DFT results

[OFR2] RuCu3S4 (No. 121), neutral Cu_Ru center, 32-atom supercell, elemental reference states (remark: doubtful: it includes the strain energy of another functional's geometry): formation energy = 0.3 eV
[r²SCAN+D3(BJ)] WMoSSe2Te (No. 156), neutral Se_Te center (site 1 of 2), 48-atom supercell, elemental reference states: formation energy = -1.0 eV
[BEEF-vdW] YGaAl2 (No. 123), neutral v_Ga center, 32-atom supercell, elemental reference states (remark: doubtful: it includes the strain energy of another functional's geometry): formation energy = 1.6 eV
[PBEsol+D3] GaAl2BAs4 (No. 160), neutral As_Al center (site 2 of 2), 32-atom supercell, elemental reference states (remark: doubtful: it includes the strain energy of another functional's geometry): formation energy = 2.0 eV
[PBEsol] Ta2NbWCo8 (P3m1), neutral Co vacancy (site 4 of 4), 36-atom cell, from the pure elements: formation energy = 2.2 eV
[optB88-vdW] Ti4Fe3Pd (No. 123), neutral v_Pd center, 32-atom supercell, elemental reference states (remark: doubtful: it includes the strain energy of another functional's geometry): formation energy = 1.5 eV
[r²SCAN+D3(BJ)-ATM] ordered Ga0.75Al0.25As (No. 160), neutral Ga_Al center (site 2 of 2), 48-atom supercell, elemental reference states: formation energy = 0.3 eV
[mBEEF] Nb2RhS6, neutral v_Rh center in a sheet, 45-atom supercell, elemental reference states (remark: doubtful: it includes the strain energy of another functional's geometry): formation energy = 3.1 eV
[SOGGA] Lu3AlO6 (No. 148), neutral Al_Lu center, 40-atom supercell, elemental reference states (remark: doubtful: it includes the strain energy of another functional's geometry): formation energy = 2.6 eV
[r²SCAN+SOC] La5Si3O (Fmmm), neutral La vacancy (17-fold site), 36-atom cell, from the pure elements (remark: doubtful: it includes the strain energy of another functional's geometry): formation energy = 2.0 eV
[r²SCAN+rVV10] CoCu2Al3 (No. 156), neutral C_i center, 54-atom supercell, elemental reference states: formation energy = 1.2 eV
[HSE06] wurtz-stannite AgCd2GaSe4 (Pmn21), neutral Ag vacancy, 32-atom cell, from the pure elements (remark: doubtful: it includes the strain energy of another functional's geometry): formation energy = 1.8 eV
[HSE06] LiHAlPO5 (P-1), neutral Al vacancy (site 2 of 2), 36-atom cell, from the pure elements (remark: doubtful: it includes the strain energy of another functional's geometry): formation energy = 14.7 eV
[r²SCAN+rVV10] Sr4PbO5 (No. 79), neutral Cu_i center, 30-atom supercell, elemental reference states (remark: doubtful: it includes the strain energy of another functional's geometry): formation energy = 4.0 eV
[rev-vdW-DF2] Hf5TiN6 (No. 155), neutral B_i center, 48-atom supercell, elemental reference states (remark: doubtful: it includes the strain energy of another functional's geometry): formation energy = 4.3 eV
[PET-MAD-S 1.6 (machine-learned potential)] Ga5N4P (No. 160), neutral v_Ga center (site 2 of 5), 30-atom supercell, elemental reference states: formation energy = 6.9 eV
[PBEsol] Sc4GeSe3 (No. 139), neutral v_Se center (site 2 of 2), 32-atom supercell, elemental reference states: formation energy = 4.0 eV
[r2SCAN] Pt2GeSi (P21/m), neutral Si vacancy, 32-atom cell, from the pure elements: formation energy = 1.2 eV
[HSE06] Sr3PdGa3 (No. 2), neutral v_Ga center (next to 2 Ga), 28-atom supercell, elemental reference states (remark: doubtful: it includes the strain energy of another functional's geometry): formation energy = 1.0 eV
[PBEsol] Mg2YAg (No. 63), neutral v_Mg center, 32-atom supercell, elemental reference states: formation energy = 1.6 eV
[OFR2] RhZn7 (No. 225), neutral C_i center, 32-atom cell, Zn-rich growth conditions (remark: doubtful: it includes the strain energy of another functional's geometry): formation energy = 2.8 eV
[HSE06] Mo3IrPtAl3 (No. 146), neutral Ir_Al center, 32-atom supercell, elemental reference states (remark: doubtful: it includes the strain energy of another functional's geometry): formation energy = 0.2 eV
[r2SCAN] InTe (Fm-3m), neutral In-on-Te antisite, 32-atom cell, In-rich: formation energy = -0.1 eV
[HSE06] La2Pt4AuSn3 (No. 115), neutral H_i center, 30-atom supercell, elemental reference states (remark: doubtful: it includes the strain energy of another functional's geometry): formation energy = 0.0 eV